First-principles data

formula	space group	case	functional	remark	formation energy E_f [eV]
Nb2Se9	C2/c, no. 15	neutral Se monovacancy (site 2 of 5), Se-rich case, periodic cell with 44 atoms	r2SCAN+rVV10	doubtful: it includes the strain energy of another functional's geometry	1.00
ZnHgCdTe3	P3m1, no. 156	neutral antisite Zn on the Hg sublattice (site 1 of 2), 36-atom cell, chemical potentials of the pure elements	DFT (PBEsol)	-	-0.52
Zn7S4Se3	R3, no. 146	neutral antisite Se on the S sublattice (site 1 of 2), 28-atom cell, chemical potentials of the pure elements	hybrid DFT (HSE06)	-	0.23
NbAlLu2O7	Cm, no. 8	neutral O monovacancy (site 4 of 5), 33-atom cell, chemical potentials of the pure elements	vdW-DF2	doubtful: it includes the strain energy of another functional's geometry	6.11
Sc2LuYO6	R3, no. 146	neutral Y self-interstitial, 40-atom cell, chemical potentials of the pure elements	OFR2	doubtful: it includes the strain energy of another functional's geometry	4.64
K2ZnPo2	Ibam	neutral Zn vacancy, 30-atom cell, from the pure elements	DFT (PBEsol)	-	1.77
Heusler InAu2Zr	Fm-3m, no. 225	neutral In monovacancy, 32-atom cell, chemical potentials of the pure elements	hybrid DFT (HSE06)	doubtful: it includes the strain energy of another functional's geometry	1.08
La3Se2S	P-3m1, no. 164	neutral Kr interstitial, 24-atom cell, chemical potentials of the pure elements	DFT (PBEsol)	-	5.79
FeZr6Si2	P31m, no. 157	neutral Zr monovacancy (14-fold site), 27-atom cell, chemical potentials of the pure elements	PET-OMat-S (machine-learned potential)	-	2.53
Zn3AuNi4	Pmma, no. 51	neutral antisite Ni on the Zn sublattice (site 3 of 3), 32-atom cell, chemical potentials of the pure elements	PET-OMat-S (machine-learned potential)	-	0.72
InCo4Se8	F-43m, no. 216	neutral antisite In on the Co sublattice, 26-atom cell, chemical potentials of the pure elements	PET-OMat-S (machine-learned potential)	-	0.11
ScV3B8	P6/mmm	neutral V-on-Sc antisite, 48-atom cell, from the pure elements	optB86b-vdW	doubtful: it includes the strain energy of another functional's geometry	1.04
Ga7AlTe4Se4	P3m1	neutral Ga vacancy (site 3 of 7), 48-atom cell, from the pure elements	r2SCAN+D3(BJ)	-	1.90
BiRh6Mg5	C2/m, no. 12	neutral Mg monovacancy (site 1 of 3), 36-atom cell, chemical potentials of the pure elements	DFT (r2SCAN)	-	3.20
ZrRuPdGa	I-4m2	neutral Ru-on-Zr antisite, 32-atom cell, from the pure elements	hybrid DFT (HSE06)	doubtful: it includes the strain energy of another functional's geometry	2.81
ordered Ga0.25Al0.75N	I-42m, no. 121	neutral H interstitial, 40-atom cell, chemical potentials of the pure elements	r2SCAN+D3(BJ)-ATM	-	3.61
dititanium trisulfide	P-31c, no. 163	neutral Ti monovacancy (site 1 of 3), Ti-rich case, periodic cell with 40 atoms	DFT (r2SCAN)	-	3.54
Ni2CoFe4Mn	P2/m, no. 10	neutral antisite Co on the Fe sublattice (next to 4 Fe, 4 Mn and 4 Ni), 32-atom cell, chemical potentials of the pure elements	SevenNet-0 (machine-learned potential)	-	-0.44
Ga2MnS2Se2	P1, no. 1	neutral Se monovacancy (site 1 of 2), 35-atom cell, chemical potentials of the pure elements	hybrid DFT (HSE06)	-	2.81
La3GeSe2	Immm	neutral La interstitial, 30-atom cell, from the pure elements	DFT (PBEsol)	-	3.52
La8P3NTe4	R-3m, no. 166	neutral antisite P on the Te sublattice (site 2 of 2), 32-atom cell, chemical potentials of the pure elements	PET-OMat-S (machine-learned potential)	-	0.33
HfZrSe2Te2	Pm	neutral Te vacancy (site 1 of 4), 24-atom cell, from the pure elements	DFT (r2SCAN)	doubtful: it includes the strain energy of another functional's geometry	3.13
Sc5GaN6	Pmmm	neutral Sc vacancy (site 1 of 3), 48-atom cell, from the pure elements	r2SCAN+D3(BJ)-ATM	-	9.95
KLaIn2Cl6	R3	neutral H interstitial, 30-atom cell, from the pure elements	DFT (r2SCAN)	-	1.38
MgZnSn3O8	Cm	neutral O vacancy (site 3 of 6), 26-atom cell, from the pure elements	r2SCAN+rVV10	doubtful: it includes the strain energy of another functional's geometry	4.23
Ga2Al2P3As	C2	neutral Ga vacancy, 32-atom cell, from the pure elements	r2SCAN-L	doubtful: it includes the strain energy of another functional's geometry	4.34
RbMnCl2Br	I4/mcm	neutral Br-on-Mn antisite, 40-atom cell, from the pure elements	MACE-MPA-0 (machine-learned potential)	-	2.44
In8P5Sb3	Pm	neutral Sb-on-In antisite (site 6 of 8), 32-atom cell, from the pure elements	r2SCAN+rVV10	-	1.85
Sn4AgPt3Ba2	P-4m2, no. 115	neutral Pt monovacancy (5-fold site), 30-atom cell, chemical potentials of the pure elements	DFT (r2SCAN)	-	2.14
TiZr2C2	C2/m, no. 12	neutral Ti monovacancy, 30-atom cell, chemical potentials of the pure elements	DFT (r2SCAN)	-	4.62
BiYLi2Te4	P2/m, no. 10	neutral antisite Li on the Te sublattice (next to 2 Bi, 3 Li and 1 Y), 32-atom cell, chemical potentials of the pure elements	mBEEF	doubtful: it includes the strain energy of another functional's geometry	1.33
FeMg2O4	Fddd, no. 70	neutral O self-interstitial, 28-atom cell, chemical potentials of the pure elements	hybrid DFT (HSE06)	doubtful: it includes the strain energy of another functional's geometry	1.32